{"compound": "amorphous InGaZnO4", "system": "O atom (bonded to 2 In and 2 Zn; 3.80 Å from the defect) at interstitial H (charge +1; as a hydroxyl; nearest metals Ga at 2.3 Å, Zn at 2.6 Å, In at 2.8 Å, In at 2.9 Å and In at 3.0 Å)", "method": "HSE06 on r²SCAN geometries", "remark": "such values missed their lab check; a learned potential made the glass; includes a lasting rearrangement of the glass", "¹⁷O quadrupole coupling constant (C_Q) [MHz]": -3.44}